DFT results

- LaSc3B4O12 (R32), on the lattice of LaFe3B4O12: revTPSS (remark: doubtful) CBM effective mass 2.89 mₑ
- Pb₂HfTiO₆ (#123): GGA-PBE (remark: doubtful) CBM effective mass 0.76 mₑ